Simulation summary

formula & symmetry & system & functional & remark & result \\
\hline
CGe5Sn2 & Pm & neutral interstitial C, periodic cell with 32 atoms & HSE06 & - & density of states within about 0.4 eV of the Fermi level 0.082 states/eV per atom \\
GePt9Ti2 & P4/mmm & - & rev-vdW-DF2 & doubtful: the average over energy may be far from the value at the Fermi level itself, and can even change the other way & density of states within about 0.4 eV of the Fermi level 0.619 states/eV per atom \\
CrW & - & slab model of the (001) surface, around 12 angstroms thick, outermost tungsten swapped out for tantalum & HISS & - & work function 4.48 eV \\
HgMgS4Se4Zn6 & Fmm2 & - & r2SCAN & - & volume 22.2 Å³/atom \\